Calculated properties

Crystal; Space group; Case; Theory; Calculated band gap E_g [eV]
hexagonal MoSeTe; P6₃mc; -; GW (G0W0 from PBE); 0.76
orthorhombic Sn₂SiGeO₈; Cmmm; -; DFT-LDA; 1.17
triclinic InGaAl₂S₅O; P1; +3% biaxial strain in the (001) plane; r2SCAN meta-GGA; 1.45
orthorhombic Pb₃ZrTi₂O₉ (lead zirconium titanium oxide); Cmm2; at 5 GPa; DFT (PBE); 2.15
hexagonal AuBiS₂ (gold bismuth sulfide); P6̄m2; -; HSE06 hybrid DFT; 1.35
orthorhombic ordered Ge₀.₅Sn₀.₅O₂; Cmmm; -; HSE06 hybrid DFT; 2.45
W2SSe3; P3m1; +0.75% uniaxial strain along [1-100]; GW (G0W0 from PBEsol); 1.29
orthorhombic lithium orthosilicate; Cmcm; -; DFT (PBEsol); 5.33
triclinic CuMnO₂ (copper manganese oxide); P1̄; at 1.5 GPa; r2SCANh; 1.70
trigonal GaBN₂; P3m1; +0.8% biaxial strain in the (0001) plane; HSE06@PBE; 4.47
tetragonal intermetallic Fe₂CoNi; P4/mmm; -1% biaxial strain in the (100) plane; TPSS; 0.00
trigonal MgCd₅S₃Se₃; P3m1; -; DFT (PBE); 0.79